{"formula": "thenardite (Na2SO4)", "sg": "Fddd", "case": "(001) surface, t_film = 15.6 Å", "xc": "DFT (LDA)", "conduction band minimum below the vacuum level [eV]": 2.70}
{"formula": "Si3CGe2", "sg": "I-4m2", "case": "Al substituting for Si (next to 4 Ge), 6.67% Al", "xc": "WC", "near-Fermi-level density of states (DOS, window half-width ≈ 0.4 eV) [states/eV per atom]": 0.183}
{"formula": "perovskite NiKF3", "case": "Ba substitutional on K, 25% Ba-doped", "xc": "DFT-PBEsol", "remark": "doubtful: the cells may be in different spin or electronic states, so their differences needn't come from the stated change", "a [Å]": 4.056, "avg. dopant–NN distance (12 neighbors) [Å]": 2.807, "volume change per atom [%]": 8.051}
{"formula": "InGaAl2N4", "sg": "Cm", "xc": "DFT-PBEsol", "a [Å]": 11.89, "cell length b [Å]": 3.223, "lattice parameter c [Å]": 11.22}